Computed values

At the HSE06 level, ordered LiTaSe$_{0.5}$Te$_{1.5}$ (P3m1, No. 156) (at p = 2 GPa) shows a calculated minimum direct energy gap of 1.156 eV and a directionally averaged hole effective mass (harmonic mean) of 0.649 m_0.
At the rev-vdW-DF2 level, TiMoS2Te2 (P-6m2) (+0.75% biaxial strain in the (0001) plane) shows a lattice parameter a of 3.461 angstrom, a cell parameter along the c axis of 12.63 angstrom, a crystal density of 5.867 g/cm³, a mean nearest-neighbour (NN) spacing of 2.599 angstrom, a shortest Ti nearest-neighbour distance of 2.479 angstrom and a longest Ti–neighbour distance in the first coordination sphere of 2.479 angstrom.